Computed values

Task: estimate the r²SCAN result for L21 GdCu2In.
Answer: d ln M/d ln V 0.03 and incompressibility K 91.2 GPa

Q: What does r²SCAN give for Co3B (Cmcm)?
A: The d ln M/d ln V is 1.02 and the incompressibility K is 242 GPa.